Computed values

DFT (PBEsol) predicts that A15 W₃Si (remark: without LO-TO splitting) has a maximum zone-center phonon frequency (no LO-TO splitting) of 327 cm-1.
DFT (PBE) predicts that BaClI (space group P4/nmm) has a calculated VBM–CBM gap of 3.8 eV.
DFT (PBEsol) gives TaTiC₂ (space group I4₁/amd, No. 141) a V/N of 10 Å³ per atom.
DFT (PBEsol) predicts that WSiC₂ (space group P4̄m2, No. 115) has a mean density of states in a window of roughly ±0.2 eV centred on E_F of 0.470 states/eV per atom.